First-principles data

Task: estimate the r2SCAN result for orthorhombic C2 N3 Nb6 Si1 (Amm2, #38).
Answer: enthalpy of formation -0.63 eV atom⁻¹

Q: What does PET-OMat-S (machine-learned potential) give for the (010) surface of orthorhombic B2 Co1 Fe1 (Pmc2_1, #26) (film 3.9 angstroms in thickness)?
A: The surface formation energy is 2.83 J/m2.